DFT results

transition-state theory on r²SCAN+rVV10 (no better than guessing on published processes) run on clean (111) surface of copper in comparison with amorphous SiO₂ bearing 4.1 OH per square nanometer, initial uptake of tetrakis(ethylmethylamido)hafnium after the inhibitor (dimethylamino)trimethylsilane (100 Pa; a layer with a one-molecule gap in each cell wherever it stays), at 10 Pa precursor (remark: this method missed its lab check on sticking probabilities; first steps on ideal surfaces, not a film's selectivity; one patch of a glass that a learned potential made; the slab has a lower form; this approach missed its lab check on selectivity; uptake on Cu(111) may be too high; uptake on SiO2 is rough) finished: orders of magnitude by which uptake on Cu(111) is faster than on SiO₂ at 150 °C = 7.2, orders of magnitude by which uptake on Cu(111) is faster than on SiO₂ at 250 °C = 8.1